| Formula | Symmetry | System | Theory | Result |
|---|---|---|---|---|
| orthorhombic SnGe2N4 | Imma, #74 | O substituting for N (O_N) (next to 3 Ge and 1 Sn), 1 in every 16 substituted | DFT-PBEsol | a-axis length 6.005 Å; lattice constant b 6.138 Å; unit-cell parameter c 8.519 Å; avg. dopant–NN distance (4 neighbors) 2.132 Å; change in cell volume per atom 1.557 % |
| cubic Sr2TiNbO6 | Fm-3m, #225 | - | DFT-PBEsol | a-axis length 7.913 Å |
| SnGe2SeTe2 | P3m1 | - | rev-vdW-DF2 | a-axis length 4.221 Å; unit-cell parameter c 10.78 Å |
| cubic Pd | Fm-3m, #225 | substitutional Pt atom (Pt_Pd), 1 in every 27 substituted | DFT-PBEsol | a-axis length 3.878 Å; avg. dopant–NN distance (12 neighbors) 2.742 Å; change in cell volume per atom 0.089 % |